First-principles data

HISS gives substitutional Nb on the Zr site in monoclinic zirconium oxide (total magnetic moment 1 μB for q = 0 and 2 μB for q = -1) a mass-weighted displacement ΔQ between the charge states (0/-1) of 1.36 amu^½ Å and a largest displacement of an atom between the charge states (0/-1) of 0.12 Å.

DFT (r2SCAN) predicts that an O atom (bonded to 1 Ga and 2 Zn; 2.35 Å from the defect) at an O vacancy holding one H (charge -1; as H on metal; the missing O was bonded to 1 Ga and 3 Zn; nearest metals Zn at 1.6 Å, Zn at 2.2 Å, Zn at 2.2 Å, Ga at 2.3 Å and Zn at 3.3 Å) in amorphous gallium-zinc oxide (1:5 Ga:Zn) (remark: such values missed their lab check; a learned potential made the glass; it may ionize in a larger cell; metals trap two of the electrons, and in HSE06 such forms are almost never as stable as charge +1) has a quadrupole coupling C_Q of ¹⁷O of 3.75 MHz and a field-gradient asymmetry η of 0.49.

r2SCAN+rVV10//rev-vdW-DF2 predicts that elimination of one (CH3)3CN ligand from surface-bound Mo((CH3)3CN)2(N(CH3)2)2, leaving Mo((CH3)3CN)(N(CH3)2)2* and (CH3)3CN* on Mo(110) with a 24.0 B/nm² precoverage (1.75 nm² surface supercell) (remark: the same calculation in rev-vdW-DF2 missed its lab check on clean surfaces' barriers; the saddle has no imaginary mode on a rigid slab; the surface itself rearranges; the search may have missed a lower arrangement of the layer; DFT didn't follow the whole path) has an activation barrier from the adsorbed reactant of 1.36 eV.

HISS gives substitutional C on the Al site in AlN (aluminum nitride) (spin-polarized, total moment 0 μB at charge state -1 and 1 μB at charge state -2, not the lowest-energy structure but a metastable one at charge state -1) (remark: it has rearranged away from the named sites; one charge is never the lowest (negative U)) a mass-weighted displacement ΔQ between the charge states (-1/-2) of 4.81 amu^½ Å and a largest displacement of an atom between the charge states (-1/-2) of 0.93 Å.

PBEsol on r2SCAN geometries gives Si diffusing by the vacancy mechanism in RhAl (rhodium aluminide) in Pm-3m, #221 (on the Al sublattice, in a pair with one Al vacancy) (remark: the same calculation in r2SCAN missed its lab check) an activation energy of diffusion at a fixed vacancy concentration of 1.94 eV.

hybrid DFT (HSE06) predicts that substitutional Ga on the In site adjacent to substitutional Al on the In site in bixbyite indium sesquioxide (charge +1, spin 1/2, on the In site with 6 O at a mean 2.18 Å and the In site with 6 O at a mean 2.19 Å, about C1 symmetry, nucleus: O with 1 Al at 2.05 Å, 1 Ga at 2.06 Å and 2 In at 2.30 to 2.36 Å, 2.53 Å from the atom with the most spin) has a net p spin on the atom (in its PAW sphere) of 0.101 electrons.

DFT (r2SCAN) predicts that B on Ge's site next to Sb on Si's site in zinc-blende SiGe in F-43m (an ordered alloy, charge 0, C3v symmetry, local vibrational mode: the 3rd highest of 3, 2-fold degenerate, in a phonon gap) (remark: its lab check passed, but had no case like this) has a harmonic wavenumber of 287 cm-1, a harmonic wavenumber (64-site cell, one k-point) of 288 cm-1 and a harmonic wavenumber (¹⁰B in place of ¹¹B at the defect's B) of 289 cm-1.

ωB97M-V/SMD//B3LYP-D4 with no outer waters gives the aqueous conversion of [Ta(C6H5O)(OH)5]⁻ (octahedral, singlet, ligand bound by 1 phenolic O) to [TaO(C6H5O)(OH)3]⁻ (square pyramidal, singlet, ligand bound by 1 phenolic O) (balanced by liquid water; ligand, in any protonation state: phenolate) (remark: not checked against measurements) a standard Gibbs energy change at 25 °C of 4.0 kJ/mol.

DFT (r2SCAN) predicts that an In atom (bonded to 7 O; 2.98 Å from the defect) at an O vacancy holding one H (charge -1; as H on metal; the missing O was bonded to 3 In and 1 Zn; nearest metals In at 1.8 Å, In at 2.1 Å, Zn at 2.2 Å, In at 2.3 Å and Ga at 3.2 Å) in amorphous In-Ga-Zn oxide (In:Ga:Zn = 2:1:1) (remark: not checked against measurements; a learned potential made the glass; it may ionize in a larger cell; metals trap two of the electrons, and in HSE06 such forms are almost never as stable as charge +1; without the cell's charged background, about 0.2 eV higher per unit of positive charge; with the core hole its sign may differ) has an initial-state In 1s binding-energy shift (relative to its element's mean in the defect-free film) of 0.13 eV and an initial-state In 1s binding-energy shift (relative to the same atom without the defect) of -0.01 eV.

HSE06//r2SCAN+rVV10 predicts that rearranged fluorinated wurtzite ZnO(10-10) with surface F, after HF adsorption to a coverage of 3.0 nm⁻² (surface unit cell of 1.34 nm²) (remark: a rebuilt layer, which a real surface needn't reach) has a shift of the vacuum level from the unmodified surface (against the potential deep in the slab) of -0.65 eV.

DFT (r2SCAN) gives C on As's site next to a vacancy of As in zinc-blende GaAs in F-43m (charge +2, Cs symmetry, local vibrational mode: the highest of 3, mainly a stretch of Ga-C) a share of the mode's kinetic energy (on the defect's C) of 0.93, a share of the mode's kinetic energy (on a Ga 1.98 Å from the defect's C) of 0.06 and an angle of the motion from a ⟨100⟩ direction (for the defect's C) of 26 degrees.

PBEsol on rescaled r2SCAN geometries predicts that mode I cleavage on (100) in VC (vanadium monocarbide) in Fm-3m, #225 (interlayer spacing 2.07 Å at the cut, mixed V/C termination on both faces) (remark: not checked against measurements) has a relaxed work of separation (both faces together, in the 1×1 cell) of 3.03 J/m², a rigid work of separation (both faces together, unrelaxed) of 3.85 J/m² and a peak traction (in rigid separation, estimated at r2SCAN's peak opening) of 35.6 GPa.

r2SCAN ΔSCF on HSE06 geometries gives an N atom (bonded to 4 Ga at 1.87 to 1.98 Å; 2.0 Å from the defect's centre; 1.6 Å into the GaN from the interface at the Ga face (0001) of GaN) at a Ga dangling bond (backed by three N) (charge 0; spin moment 1 μB; 0.7 Å into the GaN from the interface at the Ga face (0001) of GaN) in a stack of SiO2 on polar GaN surfaces (remark: atoms' shifts narrowly missed their lab check; one small model of the interface; the mean of any spin-split line) a core-level N 1s binding-energy shift (relative to the same atom without the defect) of -0.07 eV.

r2SCAN+rVV10 gives a single Ti atom adsorbed on the Cu(100) surface at a biaxial tensile strain of 3% an energy change on exchange with a surface atom of -0.597 eV.

optB86b-vdW on r2SCAN geometries predicts that La solute in RhSi (rhodium silicide) in Pnma, #62 (element-rich limits at μ_i = μ_i(pure element) or where a vacancy formation energy reaches zero, other compounds neglected) (remark: the same calculation in r2SCAN missed its lab check; may not be converged with the cell's size; this route is in doubt) has an equilibrium activation energy of diffusion by Si vacancies, from its most stable site (Rh-rich) of 1.67 eV and an equilibrium activation energy of diffusion by Si vacancies, from its most stable site (Si-rich) of 4.37 eV.

RPBE on rescaled PBEsol geometries gives the (132) surface plane of Pt (platinum) in Fm-3m, #225 (unreconstructed (111) vicinal) (remark: not checked against measurements) a surface energy of 1.5 J/m2. Experimentally, Pt (Fm-3m) has a mean surface energy of 2.28 J/m² (polycrystal).

LAK on r2SCAN geometries predicts that an In atom (bonded to 5 O at 2.07 to 2.21 Å) in amorphous indium-gallium oxide (3:1 In:Ga) (defect-free, melt-quenched sample 5) (remark: such values missed their lab check, which had only other elements; a learned potential made the glass; the sign means little, as η is near 1) has a quadrupole coupling C_Q of ¹¹⁵In of -230 MHz.

transition-state theory on rev-vdW-DF2 with r2SCAN+rVV10's prefactor predicts that an isolated Au atom on a single MoSe2 layer (remark: the same calculation in r2SCAN+rVV10 missed its lab check on barriers; only a scale, as the barrier is under 3 kT) has a rate per path of hopping in the easiest direction (25 °C) of 2.3e+10 s⁻¹, a rate per path of hopping in the easiest direction (100 °C) of 3.6e+10 s⁻¹, a rate per path of hopping in the easiest direction (250 °C) of 6e+10 s⁻¹ and a rate per path of hopping in the easiest direction (400 °C) of 7.9e+10 s⁻¹.

DFT (r2SCAN) gives a Ga dangling bond (backed by three N) near the interface of HfO2 on GaN(0001) (0.7 Å into the GaN from interface 1, the Ga face, (0001), of GaN against HfO2, total charge 0, reaction: Ga• + NH3 → Ga-NH2 + H) (remark: one path at one site in one model; the released atom ends up bonded, not free; the products have a lower arrangement; the end differs between HSE06 and r2SCAN; not checked against measurements) a reverse barrier of 0.33 eV.

r2SCAN+rVV10 gives CO adsorbed on bare W-terminated WC(0001) (adsorbed without dissociation, 1.14/nm²) a net Bader charge on the adsorbate of -1.16 e and a work function change on adsorption of -0.19 eV.

ωB97M-V/SMD//B3LYP-D4 gives the aqueous-phase F⁻ attack that cleaves the Si–N bond of the SiN_x model cluster Si(OH)3-NHSi(NH2)3 (3 added explicit waters, c(etchant) = 1 mol/L, associative path instead of the lowest path located) (remark: this method missed its lab check; ωB97M-V's Si-N barriers are far below those from measured etch rates) a Gibbs energy barrier at 25 °C (largest rise from the reactants or any minimum reached first) of 73.2 kJ/mol.

r2SCAN+rVV10//rev-vdW-DF2 predicts that CH3CC adsorbed on the Co/Si-terminated CoSi2(110) surface (remark: the same calculation in rev-vdW-DF2 missed its lab check) has a formation energy (against CH4(g) and H2(g)) of 3.73 eV.

hybrid DFT (HSE06) gives substitutional Si on the Hf site adjacent to substitutional Mg on the Hf site in o-hafnium dioxide in Pca21, #29 (-3 charge state, S = 1/2, symmetry close to C1) (remark: the electron may be partly the host's own) a net spin on all the Hf atoms of 0.04 electrons, a net spin on all the Mg atoms of 0.00 electrons, a net spin on all the O atoms of 0.35 electrons and a net spin on all the Si atoms of 0.61 electrons.

DFT (r2SCAN) gives a single Ir impurity atom in a bond-switched amorphous SiO2 network at ordinary density (charge state q = 0, lowest-energy site per supercell, averaged over supercells) (remark: the glass is a bond-switching model) a Bader charge of Ir of -0.16 e and a net spin moment of 1 μB.